First-principles data

Task: estimate the HSE06 result for a Si dangling bond (backed by three Si, a centre of the Pb family) near the interface of (110) silicon with a SiO<sub>2</sub> overlayer (0.9 Å into the Si from interface 1, total charge 0, reaction: Si• + H2 → Si-H + H) (remark: one path at one site in one model; this method missed its lab check).
Answer: reaction energy from isolated reactants to isolated products 1.09 eV

Task: estimate the HSE06 result for a Ge dangling bond with three Ge back-bonds in the near-interface region of Ge(001) covered by GeO<sub>2</sub> (1.5 Å into the Ge from interface 2, total charge 0, reaction: Ge• + HF → Ge-F + H) (remark: one path at one site in one model; not checked against measurements).
Answer: reaction energy from isolated reactants to isolated products 1.40 eV

Q: What does RPBE give for a Si dangling bond (backed by one Ge, one O and one Si) near the interface of SiO2 on Si0.5Ge0.5(001) strained to Si (0.7 Å into the Si0.5Ge0.5 from interface 2, total charge 0, reaction: Si• + HF → Si-F + H) (remark: one path at one site in one model; an end point may not be fully relaxed; not checked against measurements)?
A: The reaction energy from isolated reactants to isolated products is 0.68 eV.

Q: What does r2SCAN give for a Ge dangling bond (backed by three Si) near the interface of SiO2 on relaxed Si0.75Ge0.25(001) (0.5 Å into the Si0.75Ge0.25 from interface 2, total charge 0, reaction: Ge• + HF → Ge-F + H) (remark: one path at one site in one model; not checked against measurements)?
A: The reaction energy from isolated reactants to isolated products is 1.10 eV.

Task: estimate the r2SCAN+rVV10 result for a Ge2O≡Si• center near the interface of HfO<sub>2</sub>/SiO<sub>2</sub> with Si<sub>0.75</sub>Ge<sub>0.25</sub>(001) coherently strained to Si (0.4 Å into the Si0.75Ge0.25 from interface 4, the lower (001) face of Si0.75Ge0.25 against SiO2, total charge 0, reaction: Si• + HF → Si-F + H) (remark: one path at one site in one model; an end point may not be fully relaxed; not checked against measurements).
Answer: reaction energy from isolated reactants to isolated products -0.42 eV